Computed values

A surface Si atom (bonded to 3 Si, and to C of the adsorbate; 1.9 Å below the adsorbate-free surface's top heavy atom) beside reacted AlMe3 (split into C2H6AlCl (with Cl from the slab, with no bond to the surface) and CH3 (on Si)) on Cl/Si(100)-(2×1) (1 ML, one Cl per dimer atom) (coverage 0.85 per nm²) was studied in r²SCAN+rVV10 (remark: other products may be lower), where its shortest bond length Si-Si equals 2.36 Å, its longest bond length Si-Si equals 2.41 Å and its bond length Si-C (to the adsorbate) equals 1.88 Å.